Calculated properties

1. Sc2InGaN4 [No. 38]: PBEsol0 calculated E_gap 3.27 eV